Within DFT (r2SCAN), WMoGe2Si2 (space group P4mm) is found to have a density of states within about 0.2 eV of the Fermi level of 0.099 states/eV per atom.
In2GaP3 (space group Cm) (P1 order) was studied in DFT (r2SCAN) (remark: doubtful: it includes the strain energy of another functional's geometry), where its energy relative to the Imm2 order equals 8.571 meV/atom.
Within PBE+D3(BJ), SnZnO2 (space group P4mm) (remark: doubtful) is found to have an electron effective mass of 0.32 m_e.
Within DFT-PBE, ZrTi2VSi4 (space group Pmmm) is found to have a density of states within about 0.2 eV of the Fermi level of 0.582 states/eV per atom.
HfSi2O6 (space group C222) (-2% uniaxial strain along [010]) was studied in DFT-PBE, where its calculated band gap equals 4.95 eV.
Within rVV10, NbSn2S6 (space group P-3m1) is found to have a formation energy of -0.68 eV/atom.
An isolated sheet of Pt3TeSSe4 (+0.8% uniaxial strain along a shortest lattice vector) was studied in HSE06@PBE, where its calculated band gap equals 1.67 eV.
Within DFT-PBE, an isolated sheet of ZrSeTe is found to have a density of states within about 0.2 eV of the Fermi level of 0.218 states/eV per atom.
Within DFT-PBEsol, GaAl5As6 (space group Pmm2) is found to have a lowest optical phonon at the zone centre (negative if imaginary) of 60.96 cm⁻¹, a mean electronic relative permittivity of 10.19 and a long-wavelength refractive index (mean over directions) of 3.192.
An isolated sheet of Hf2Ti2S4TeSe3 was studied in hybrid DFT (HSE06), where its calculated band gap equals 0.60 eV.
Pb3C2Ge (space group P3m1) was studied in rev-vdW-DF2, where its volume equals 23.1 Å³/atom.
GeC7 (space group P-43m) (-1% biaxial strain in the (001) plane) was studied in PET-MAD-S 1.6+D3(BJ) (machine-learned potential), where its energy relative to the unstrained cell equals 3.738 meV/atom and its mean in-plane stress, positive in tension equals -8.521 GPa.
Within DFT (r2SCAN), Pb2Cd3ZnSe6 (space group P4/mmm) (at 1.5 GPa) is found to have a density of states within about 0.4 eV of the Fermi level of 0.116 states/eV per atom.
Within MACE-MPA-0 (machine-learned potential), HfMoN2 (space group P-3m1) is found to have a formation energy of -0.81 eV/atom.
Within DFT (r2SCAN), WIr3O8 (space group Cmmm) (remark: doubtful: it includes the strain energy of another functional's geometry) is found to have a formation energy of -1.25 eV/atom.
InGa4YN6 (space group Cm) was studied in PET-OMAD-S (machine-learned potential), where its bulk modulus equals 152 GPa.